Computed values

## TaZrSiGe (Pmmm, no. 47)
DFT (PBEsol) results
remark: doubtful: it includes the strain energy of another functional's geometry
energy of mixing from Zr2SiGe and Ta2SiGe in the Pmmm structure: 24.31 meV/atom